| Formula | Space group | System | Method | Remark | Result |
|---|---|---|---|---|---|
| polar orthorhombic ZrO2 (space group 29) with cation-site Sr at 6.25% and compensating O vacancies on 3.12% of the O sublattice | - | Zr30Sr2O62 SQS supercell, one configuration, matched to the polar phase's (001) plane at 0% biaxial strain, own lowest-energy orientation | HSE06 on r2SCAN+rVV10 geometries | not checked against measurements | top of the occupied states relative to that of the polar orthorhombic Pca2_1 film, anion-aligned 0.00 eV; CBM relative to the polar Pca21 film's CBM, anion-aligned 0.00 eV |
| gaseous AlMe(CF3) | - | name: methyl(trifluoromethyl)aluminium | binary-encounter-Bethe (BEB) theory on G0W0 levels//ωB97X-D3(BJ) | not checked against measurements | electron-impact ionisation rate coefficient for Maxwellian electrons at kT = 2 eV 2.9e-16 m³/s; electron-impact ionisation rate coefficient for Maxwellian electrons at kT = 3 eV 2.1e-15 m³/s; electron-impact ionisation rate coefficient for Maxwellian electrons at kT = 5 eV 1.3e-14 m³/s; electron-impact ionisation rate coefficient for Maxwellian electrons at kT = 10 eV 6.9e-14 m³/s |
| gaseous Co(OAc)3 | - | name: tris(acetato)cobalt | G0W0@ωB97X-D3(BJ)//ωB97X-D3(BJ) | not checked against measurements | E_B of occupied level 1 (numbered from the HOMO, degenerate levels grouped) 10.3 eV; E_B of occupied level 2 (numbered from the HOMO, degenerate levels grouped) 10.7 eV; E_B of occupied level 3 (numbered from the HOMO, degenerate levels grouped) 11.0 eV; E_B of occupied level 4 (numbered from the HOMO, degenerate levels grouped) 11.3 eV; E_B of occupied level 5 (numbered from the HOMO, degenerate levels grouped) 11.3 eV; E_B of occupied level 6 (numbered from the HOMO, degenerate levels grouped) 12.0 eV |
| CuPd | Pm-3m, No. 221 | under [111] uniaxial tensile stress | r2SCAN | - | true axial stress σ_t under 1% tensile strain 2.27 GPa; true axial stress σ_t under 2.5% tensile strain 5.22 GPa; true axial stress σ_t under 5% tensile strain 9.17 GPa; true axial stress σ_t under 7.5% tensile strain 12.1 GPa |
| reaction Rh(Cp)* + O* → Rh(cyclo[CCHCHCHCH])* + OH* on Rh(100) | - | - | harmonic transition-state theory on r2SCAN+rVV10//rev-vdW-DF2 | the same calculation in rev-vdW-DF2 missed its lab check on barriers | log10 of the forward reaction rate per site in s⁻¹ at unit coverages and 200 °C -2.2; log10 of the forward reaction rate per site in s⁻¹ at unit coverages and 300 °C 0.2; log10 of the forward reaction rate per site in s⁻¹ at unit coverages and 400 °C 2.0 |
| gaseous SiCl3(hmds)⁻ | - | doublet, anion of: (bis(trimethylsilyl)amino)trichlorosilane | ωB97X-D3(BJ) | - | zero-point energy 6.408 eV |
| reaction N2H4* → 2 NH2* on Ru(10-15) precovered with 2.2 tmm per nm² | - | 1.35 nm² cell, tmm: trimethylenemethane | harmonic transition-state theory on optB88-vdW//rev-vdW-DF2 | the same calculation in rev-vdW-DF2 missed its lab check on clean surfaces' barriers; the layer has a lower arrangement that the search missed; counts from the reactant's rearranged layer; the search may have missed a lower arrangement of the layer | log10 of the reverse rate constant in s⁻¹ at 300 °C, per site at unit coverages -13.6 |
| single-atom K adsorbate on free-standing penta-PdSe2 monolayer | - | - | HSE06 | such sites, shapes and spins missed their lab check | N_↑ − N_↓ (q = +1) 0.0 μB; distance from K to the nearest Se atom, charge state q = +1 3.34 Å; perpendicular height of the K atom above the sheet's outermost atomic plane for q = +1 2.08 Å; Bader charge of K for the defect in charge state +1 0.90 e; N_↑ − N_↓ (q = 0) 1 μB; distance from K to the nearest Se atom, charge state q = 0 3.17 Å |